{"formula": "Si(111) with an overlayer of SiO2", "case": "Si atom (bonded to 4 Si at 2.36 to 2.53 Å; 4.2 Å from the defect's centre; 7.1 Å into the Si from the interface) at interstitial H (charge -1; 8.5 Å into the Si from the interface) in a stack", "xc": "r²SCAN ΔSCF on HSE06 geometries", "remark": "atoms' shifts narrowly missed their lab check; one small model of the interface; the frozen core made Si's shifts 12% too large in test molecules", "Si 2p core-level shift relative to the same atom in the defect-free structure [eV]": -0.77}
{"formula": "SiO2/Si0.75Ge0.25(110) system with the in-plane lattice parameter fixed to that of Si", "case": "Si atom (bonded to 4 O at 1.59 to 1.63 Å; bonded to the added O; 4.3 Å into the amorphous SiO2 from the interface) at a Si dangling bond (backed by three O) with added OH (charge 0; 4.5 Å into the amorphous SiO2 from the interface) in a stack", "xc": "HSE06 ΔSCF", "remark": "atoms' shifts narrowly missed their lab check; one small model of the interface; the frozen core made Si's shifts 12% too large in test molecules", "Si 2p core-level shift relative to the same atom in the defect-free structure [eV]": 0.26}
{"formula": "SiO2 on a 4H-SiC(1-100) substrate", "case": "Si atom (bonded to 4 O at 1.58 to 1.81 Å; 3.9 Å from the defect's centre; 3.0 Å into the amorphous SiO2 from the interface) at an O vacancy (charge +1; spin moment 1 μB; 4.6 Å into the amorphous SiO2 from the interface) in a stack", "xc": "PBEsol ΔSCF on HSE06 geometries", "remark": "atoms' shifts narrowly missed their lab check; one small model of the interface; the mean of any spin-split line; atoms move off their sites; the frozen core made Si's shifts 12% too large in test molecules; not converged with the cell's size", "Si 2p core-level shift relative to the same atom in the defect-free structure [eV]": 0.73}
{"formula": "Si(001) with an overlayer of Si4O5N2", "case": "Si atom (bonded to 1 N at 1.80 Å and 3 Si at 2.29 to 2.45 Å; 1.0 Å from the defect's centre; 1.3 Å into the amorphous Si4O5N2 from the interface) at an N vacancy (charge -1; 1.6 Å into the amorphous Si4O5N2 from the interface) in a stack", "xc": "HSE06 ΔSCF", "remark": "atoms' shifts narrowly missed their lab check; one small model of the interface; the frozen core made Si's shifts 12% too large in test molecules; not converged with the cell's size", "Si 2p core-level shift relative to the same atom in the defect-free structure [eV]": -2.12}
{"formula": "4H-SiC", "sg": "P63mc", "case": "interstitial Rh, 4H polytype, charge +3, atom: Si with 4 C at 1.76 to 2.01 Å and 1 Rh at 2.18 Å, 2.2 Å from the defect", "xc": "r²SCAN ΔSCF", "remark": "such values missed their lab check; the frozen core may make Si's shifts 10 to 20% too large", "Si 2p core-level shift relative to the same site in the perfect crystal [eV]": 1.97, "Si 2p binding energy minus its site-averaged value in the defect-free lattice [eV]": 1.98, "initial-state contribution to the Si 2p core-level shift relative to the same site in the perfect crystal [eV]": 2.17, "ΔEB(Si 2p) due to final-state effects (vs. the same site in the pristine host) [eV]": -0.20}
{"formula": "a-ZrO2/a-SiO2 stack", "case": "Si atom (bonded to 1 H at 1.44 Å and 3 O at 1.60 to 1.64 Å; bonded to the added H; 3.0 Å into the amorphous SiO2 from the interface) at interstitial H (charge -1; 2.5 Å into the amorphous SiO2 from the interface) in a stack", "xc": "HSE06 ΔSCF", "remark": "atoms' shifts narrowly missed their lab check; one small model of the interface; the frozen core made Si's shifts 12% too large in test molecules; not converged with the cell's size", "silicon 2p binding energy minus its average over the interior of the amorphous SiO2 lacking the defect [eV]": -1.07}
{"formula": "Si(001) with an overlayer of HfO2", "case": "Si atom (bonded to 1 O at 1.68 Å and 2 Si at 2.41 Å; 2.2 Å from the defect's centre; 0.2 Å into the Si from the interface) at an O vacancy with added 2 H (charge +2; 1.4 Å into the amorphous HfO2 from the interface) in a stack", "xc": "PBEsol ΔSCF on HSE06 geometries", "remark": "atoms' shifts narrowly missed their lab check; one small model of the interface; the passivant doesn't stay bonded at the defect; the frozen core made Si's shifts 12% too large in test molecules", "Si 2p core-level shift relative to the mean binding energy inside defect-free Si [eV]": 1.12, "initial-state term of the Si 2p XPS chemical shift, measured from the mean peak position within the Si layer of the defect-free model [eV]": 0.98, "Si 2p final-state shift, referenced to the mean peak position in the interior of the pristine Si [eV]": 0.14}